We ran r2SCAN meta-GGA on a substitutional fluorine impurity (F_O) in amorphous In-Ga-Zn-O of composition In:Ga:Zn = 4:1:1 (charge +1, as a fluoride ion, with F bonded to Ga at 2.14 Å, Zn at 2.30 Å, In at 2.37 Å, In at 2.46 Å) (remark: a learned potential made the glass) and found that its maximum harmonic wavenumber ν̃_max of the defect atoms, host held fixed is 300 cm^-1 and its Bader effective charge of that F is -0.82 e. When Cl on O's site in amorphous InGaZnO4 of low density (5.24 g/cm³) (charge -1, as a chloride ion, with two electrons trapped near it, with Cl bonded to Ga at 2.29 Å, In at 2.69 Å, In at 2.90 Å) is calculated with r2SCAN meta-GGA (remark: a learned potential made the glass; in a larger cell the conduction band may take its electrons), the maximum harmonic wavenumber ν̃_max of the defect atoms, host held fixed is 273 cm^-1 and the Bader effective charge of that Cl is -0.67 e. When a substitutional fluorine impurity (F_O) in amorphous In-Ga-Zn-O of composition In:Ga:Zn = 5:1:6 (Q = +1, fluoride ion, CN = 3, r(Zn–F) = 2.07 Å, r(In–F) = 2.13/2.31 Å) is calculated with r2SCAN meta-GGA (remark: a learned potential made the glass), the maximum harmonic wavenumber ν̃_max of the defect atoms, host held fixed is 418 cm^-1 and the Bader effective charge of that F is -0.79 e. We ran r2SCAN meta-GGA on a substitutional chlorine impurity (Cl_O) in amorphous In-Ga-Zn-O of composition In:Ga:Zn = 1:1:2 (charge +1, as a chloride ion, with Cl bonded to Ga at 2.30 Å, Zn at 2.49 Å, Zn at 2.56 Å, Zn at 2.80 Å) (remark: a learned potential made the glass) and found that its maximum harmonic wavenumber ν̃_max of the defect atoms, host held fixed is 262 cm^-1 and its Bader effective charge of that Cl is -0.66 e. When a substitutional fluorine impurity (F_O) in an amorphous oxide of In and Zn in the atomic ratio 1:3 (charge -1, as a fluoride ion, with two electrons trapped near it, with F bonded to Zn at 2.04 Å, In at 2.25 Å, Zn at 2.39 Å, In at 2.52 Å) is calculated with r2SCAN meta-GGA (remark: a learned potential made the glass; in a larger cell the conduction band may take its electrons), the maximum harmonic wavenumber ν̃_max of the defect atoms, host held fixed is 332 cm^-1 and the Bader effective charge of that F is -0.83 e. We ran r2SCAN meta-GGA on one added water molecule (whole or as two hydroxyls) in amorphous In-Ga-Zn oxide (In:Ga:Zn = 10:1:1) (charge 0, as two hydroxyls, with O bonded to In at 2.15 Å, In at 2.17 Å, and O bonded to In at 2.22 Å, In at 2.23 Å, In at 2.25 Å) (remark: a learned potential made the glass) and found that its maximum harmonic wavenumber ν̃_max of the defect atoms, host held fixed is 3290 cm^-1 and its mean q_Bader of that O is -1.32 e. When F_i in a-In₂O₃ (charge -1, as a fluoride ion, with F bonded to In at 2.24 Å, In at 2.40 Å, In at 2.41 Å, In at 2.58 Å) is calculated with r2SCAN meta-GGA (remark: a learned potential made the glass), the maximum harmonic wavenumber ν̃_max of the defect atoms, host held fixed is 306 cm^-1 and the Bader effective charge of that F is -0.82 e. When a substitutional chlorine impurity (Cl_O) in amorphous In-Ga-Zn-O of composition In:Ga:Zn = 3:1:1 (charge +1, as a chloride ion, with Cl bonded to Ga at 2.26 Å, In at 2.46 Å, In at 2.75 Å) is calculated with r2SCAN meta-GGA (remark: a learned potential made the glass), the maximum harmonic wavenumber ν̃_max of the defect atoms, host held fixed is 307 cm^-1 and the Bader effective charge of that Cl is -0.59 e. When Cl_i in a-In-Ga-Zn-O (In:Ga:Zn = 1:3:6) (charge -1, as a chloride ion, with Cl bonded to Zn at 2.43 Å, Ga at 2.51 Å, Zn at 2.79 Å) is calculated with r2SCAN meta-GGA (remark: a learned potential made the glass), the maximum harmonic wavenumber ν̃_max of the defect atoms, host held fixed is 246 cm^-1 and the Bader effective charge of that Cl is -0.70 e. When a substitutional fluorine impurity (F_O) in amorphous In-Ga-Zn-O of composition In:Ga:Zn = 2:3:1 (Q = +1, fluoride ion, CN = 3, r(Ga–F) = 2.01 Å, r(In–F) = 2.23/2.47 Å) is calculated with r2SCAN meta-GGA (remark: a learned potential made the glass), the maximum harmonic wavenumber ν̃_max of the defect atoms, host held fixed is 333 cm^-1 and the Bader effective charge of that F is -0.80 e. We ran r2SCAN meta-GGA on fluorine interstitial (F_i) in amorphous In-Ga oxide with In:Ga = 1:1 (-1 charge state, F as fluoride coordinated to two In atoms at 2.16 and 2.18 Å) (remark: a learned potential made the glass) and found that its maximum harmonic wavenumber ν̃_max of the defect atoms, host held fixed is 434 cm^-1 and its Bader effective charge of that F is -0.80 e. When a substitutional nitrogen impurity (N_O) in amorphous In-Ga-Zn-O of composition In:Ga:Zn = 1:4:1 (charge -1, as a nitride ion, with N bonded to Ga at 1.79 Å, Ga at 1.81 Å, Ga at 1.91 Å) is calculated with r2SCAN meta-GGA (remark: a learned potential made the glass), the maximum harmonic wavenumber ν̃_max of the defect atoms, host held fixed is 865 cm^-1 and the Bader effective charge of that N is -1.57 e. When a substitutional nitrogen impurity (N_O) in amorphous In-Ga-Zn-O of composition In:Ga:Zn = 2:1:1 (charge -1, as a nitride ion, with N bonded to Ga at 1.86 Å, Zn at 1.98 Å, In at 2.12 Å, In at 2.24 Å) is calculated with r2SCAN meta-GGA (remark: a learned potential made the glass), the maximum harmonic wavenumber ν̃_max of the defect atoms, host held fixed is 719 cm^-1 and the Bader effective charge of that N is -1.55 e. We ran r2SCAN meta-GGA on Cl on O's site in amorphous In-Ga oxide (In:Ga = 3:1) (charge +1, as a chloride ion, with Cl bonded to In at 2.55 Å, In at 2.56 Å, In at 2.58 Å) (remark: a learned potential made the glass) and found that its maximum harmonic wavenumber ν̃_max of the defect atoms, host held fixed is 269 cm^-1 and its Bader effective charge of that Cl is -0.64 e. We ran r2SCAN meta-GGA on a substitutional fluorine impurity (F_O) in an amorphous oxide of In and Zn in the atomic ratio 1:2 (charge -1, as a fluoride ion, with two electrons trapped near it, with F bonded to Zn at 2.01 Å, In at 2.19 Å, Zn at 2.24 Å) (remark: a learned potential made the glass; in a larger cell the conduction band may take its electrons) and found that its maximum harmonic wavenumber ν̃_max of the defect atoms, host held fixed is 337 cm^-1 and its Bader effective charge of that F is -0.81 e. When N on O's site in amorphous In-Zn oxide (In:Zn = 5:1) (charge -1, as a nitride ion, with N bonded to Zn at 1.88 Å, Zn at 1.91 Å, In at 2.08 Å, In at 2.25 Å) is calculated with r2SCAN meta-GGA (remark: a learned potential made the glass; in a larger cell the conduction band may take its electrons), the maximum harmonic wavenumber ν̃_max of the defect atoms, host held fixed is 664 cm^-1 and the Bader effective charge of that N is -1.50 e. We ran r2SCAN meta-GGA on Cl on O's site in amorphous In-Ga oxide (In:Ga = 1:2) (charge -1, as a chloride ion, with two electrons trapped near it, with Cl bonded to Ga at 2.37 Å, In at 2.70 Å) (remark: a learned potential made the glass) and found that its maximum harmonic wavenumber ν̃_max of the defect atoms, host held fixed is 244 cm^-1 and its Bader effective charge of that Cl is -0.68 e. When N on O's site in amorphous In-Zn oxide (In:Zn = 1:1) (charge -1, as a nitride ion, with N bonded to Zn at 2.02 Å, In at 2.10 Å, In at 2.14 Å, In at 2.17 Å) is calculated with r2SCAN meta-GGA (remark: a learned potential made the glass), the maximum harmonic wavenumber ν̃_max of the defect atoms, host held fixed is 643 cm^-1 and the Bader effective charge of that N is -1.51 e. We ran r2SCAN meta-GGA on one absorbed water molecule (undissociated or split into a hydroxyl pair) in an amorphous oxide with cation ratio In:Ga:Zn = 3:2:1 (charge 0, as two hydroxyls, with O bonded to Ga at 1.98 Å, In at 2.23 Å, In at 2.44 Å, and O bonded to Ga at 1.97 Å, In at 2.18 Å) (remark: a learned potential made the glass) and found that its maximum harmonic wavenumber ν̃_max of the defect atoms, host held fixed is 3414 cm^-1 and its mean q_Bader of that O is -1.29 e. When a substitutional nitrogen impurity (N_O) in an amorphous oxide of Ga and Zn in the atomic ratio 1:2 (charge -1, as a nitride ion, with N bonded to Ga at 1.83 Å, Ga at 1.86 Å, Zn at 1.97 Å, Zn at 2.02 Å) is calculated with r2SCAN meta-GGA (remark: a learned potential made the glass), the maximum harmonic wavenumber ν̃_max of the defect atoms, host held fixed is 770 cm^-1 and the Bader effective charge of that N is -1.61 e. We ran r2SCAN meta-GGA on substitutional F at the O site in amorphous Ga₂O₃ (charge -1, as a fluoride ion, with two electrons trapped near it, with F bonded to Ga at 1.98 Å, Ga at 1.98 Å) (remark: a learned potential made the glass) and found that its maximum harmonic wavenumber ν̃_max of the defect atoms, host held fixed is 405 cm^-1 and its Bader effective charge of that F is -0.81 e. When a substitutional fluorine impurity (F_O) in an amorphous oxide of In and Ga in the atomic ratio 2:1 (charge -1, as a fluoride ion, with two electrons trapped near it, with F bonded to Ga at 1.98 Å, In at 2.26 Å) is calculated with r2SCAN meta-GGA (remark: a learned potential made the glass; in a larger cell the conduction band may take its electrons), the maximum harmonic wavenumber ν̃_max of the defect atoms, host held fixed is 396 cm^-1 and the Bader effective charge of that F is -0.81 e. When interstitial F in amorphous In-Zn oxide (In:Zn = 1:5) (charge -1, as a fluoride ion, with F bonded to Zn at 1.95 Å, Zn at 2.04 Å, Zn at 2.10 Å) is calculated with r2SCAN meta-GGA (remark: a learned potential made the glass), the maximum harmonic wavenumber ν̃_max of the defect atoms, host held fixed is 431 cm^-1 and the Bader effective charge of that F is -0.80 e. When fluorine interstitial (F_i) in amorphous Ga-Zn oxide with Ga:Zn = 2:1 (charge -1, as a fluoride ion, with F bonded to Ga at 1.87 Å) is calculated with r2SCAN meta-GGA (remark: a learned potential made the glass), the maximum harmonic wavenumber ν̃_max of the defect atoms, host held fixed is 438 cm^-1 and the Bader effective charge of that F is -0.80 e. When a substitutional chlorine impurity (Cl_O) in an amorphous oxide of Ga and Zn in the atomic ratio 5:1 (charge -1, as a chloride ion, with two electrons trapped near it, with Cl bonded to Ga at 2.20 Å, Zn at 2.36 Å, Zn at 2.78 Å) is calculated with r2SCAN meta-GGA (remark: a learned potential made the glass), the maximum harmonic wavenumber ν̃_max of the defect atoms, host held fixed is 379 cm^-1 and the Bader effective charge of that Cl is -0.68 e. We ran r2SCAN meta-GGA on one absorbed water molecule (undissociated or split into a hydroxyl pair) in an amorphous oxide with cation ratio In:Ga:Zn = 1:3:2 (charge 0, as two hydroxyls, with O bonded to Zn at 1.94 Å, In at 2.14 Å, Zn at 2.39 Å, and O bonded to Zn at 2.04 Å, In at 2.18 Å, In at 2.42 Å) (remark: a learned potential made the glass) and found that its maximum harmonic wavenumber ν̃_max of the defect atoms, host held fixed is 2874 cm^-1 and its mean q_Bader of that O is -1.31 e. We ran r2SCAN meta-GGA on O_i in a-In-Ga-Zn-O (In:Ga:Zn = 5:1:3) (charge -2, as an oxide ion, with O bonded to Zn at 1.93 Å, In at 2.05 Å, In at 2.08 Å) (remark: a learned potential made the glass) and found that its maximum harmonic wavenumber ν̃_max of the defect atoms, host held fixed is 621 cm^-1 and its Bader effective charge of that O is -1.28 e. We ran r2SCAN meta-GGA on N on O's site in amorphous In-Ga-Zn oxide (In:Ga:Zn = 2:1:3) (charge -1, as a nitride ion, with N bonded to Ga at 1.86 Å, Zn at 1.90 Å, Zn at 1.98 Å, In at 2.08 Å) (remark: a learned potential made the glass) and found that its maximum harmonic wavenumber ν̃_max of the defect atoms, host held fixed is 681 cm^-1 and its Bader effective charge of that N is -1.55 e.